r²SCAN predicts that MgGaCl3 in R3c has a density of 2.78 g/cm³ and a cohesive energy of 3.24 eV/atom. r2SCAN+rVV10 predicts that BiCu4O3 in P-1 has a density of 8.01 g/cm³, an energy above competing phases of 69 meV/atom and a cohesive energy of 4.12 eV/atom. r²SCAN gives La2SiO4 in Cmcm a density of 5.37 g/cm³, an energy above competing phases of 82 meV/atom and a cohesive energy of 6.73 eV/atom. r2SCAN+rVV10 predicts that Y2TiS5 in Pnma (without spin polarization) has a density of 4.19 g/cm³ and a cohesive energy of 5.69 eV/atom. r²SCAN predicts that NiPd2Zn in P4/mmm has a density of 10.46 g/cm³, an energy above competing phases of 74 meV/atom, a cohesive energy of 3.87 eV/atom and a states at Fermi level of 0.41 per eV per atom. r²SCAN gives LaPd7Si2 in P21/m (no spin) a density of 9.26 g/cm³, a cohesive energy of 4.84 eV/atom and a states at Fermi level of 0.451 per eV per atom. r2SCAN+rVV10 gives YAgTa2Te6 in Cm a density of 7.78 g/cm³, an energy above competing phases of 128 meV/atom, a cohesive energy of 4.48 eV/atom and a states at Fermi level of 0.43 per eV per atom. r²SCAN gives NbN in P-62m a density of 7.75 g/cm³, a cohesive energy of 6.95 eV/atom and a states at Fermi level of 0.117 per eV per atom. In the lab, NbN (NaCl type, Fm-3m) shows a cohesive energy of 7.49 eV per atom. In the lab, NbN (hexagonal) shows a density of 8.43 g/cm³. r²SCAN predicts that Na3TbHfO5 in P2/c has a density of 6.24 g/cm³ and an energy above competing phases of 18 meV/atom. r²SCAN gives MgB2N2 in R-3m a density of 3.40 g/cm³, an energy above competing phases of 409 meV/atom and a cohesive energy of 5.43 eV/atom. r²SCAN predicts that FeAl2 in Fddd has a density of 4.29 g/cm³, an energy above competing phases of 39 meV/atom, a cohesive energy of 4.16 eV/atom and a states at Fermi level of 0.38 per eV per atom. r²SCAN gives Pt4Ge in P-1 a density of 18.44 g/cm³, an energy above competing phases of 34 meV/atom, a cohesive energy of 5.54 eV/atom and a states at Fermi level of 0.58 per eV per atom. r²SCAN predicts that SrNi4CuSi3 in Cmcm has a density of 6.09 g/cm³, an energy above competing phases of 7 meV/atom, a cohesive energy of 4.78 eV/atom and a states at Fermi level of 0.38 per eV per atom. r²SCAN gives VPd2 in C2/c a density of 10.05 g/cm³, an energy above competing phases of 36 meV/atom, a cohesive energy of 4.57 eV/atom and a states at Fermi level of 0.64 per eV per atom. r²SCAN gives CuIn2GeO6 in Pbcm a density of 6.65 g/cm³, an energy above competing phases of 24 meV/atom and a cohesive energy of 4.57 eV/atom. r2SCAN+rVV10 gives Sn2SiO6 in P4_222 a density of 5.50 g/cm³, an energy above competing phases of 233 meV/atom and a cohesive energy of 5.29 eV/atom.